- PbHgS2 in P3m1: LDA directionally averaged hole effective mass (harmonic mean) 0.602 m_0